Simulation summary

compound	symmetry	theory	result
HfZr2Ni3PdAs4	Pm	DFT (r2SCAN)	resistivity–mean free path product along the worst axis 180 ×10⁻¹⁶ Ω m²
PtBa₃Se₂	Immm, orthorhombic	r²SCAN+rVV10	electron band mass 0.76 m_e
C₂₂H₄F₈O₂	P1̄, triclinic	r²SCAN+rVV10 shifted to the HSE06 gap	n_∞ 2.03; electronic dielectric constant 4.11; optical constant n at 589 nm 2.25; double refraction at long wavelengths 0.928; birefringence at a wavelength of 589 nm 1.292; optical absorption edge at 1 μm⁻¹ (direct transitions only) 2.73 eV
Zn₂AuRh	P4/mmm, tetragonal	DFT (r2SCAN)	average Rh Bader charge -0.40 e; average Au Bader charge -0.64 e; average Zn Bader charge 0.52 e